First-principles data

tetragonal InZn2AuSr (I4mm); r²SCAN; size of the Zn NMR quadrupolar coupling C_Q: 2.89 MHz; highest ν_NQR(Zn): 0.781 MHz; V_zz at the In nucleus: 2.45 ×10²¹ V/m²; electric field gradient asymmetry η at the indium nucleus: 0.00; size of the In NMR quadrupolar coupling C_Q: 45.7 MHz; highest ν_NQR(In): 7.62 MHz
UNpIr6 (P4/mmm); r²SCAN; d_NN(Ir–Ir): 2.81 Å; d_NN(U–Ir): 2.81 Å; d_NN(Np–Ir): 2.85 Å